Compound; Symmetry; Case; Functional; DOS within ~0.4 eV of E_F [states/eV per atom]
Nb3Au; Pm-3n; Bi substituting for Nb, 1 in 24; HSE; 0.829